[r2SCAN] Ag2S (space group P212121), (1 0 0) face, 8.8 Å slab: specific surface energy = 0.2 J m⁻²
[MACE-MPA-0 (machine-learned potential)] TiVO4 (space group Pmma), (110) surface, 5.3 Å film: specific surface energy = 0.8 J m⁻²
[PBEsol] CdSnO2 (space group P21/m), (100) surface, 11.9 Å film: specific surface energy = 0.6 J m⁻²
[r2SCAN] InGa4As2Sb3 (space group R3m), (11-20) face, 6.4 Å slab: specific surface energy = 0.6 J m⁻²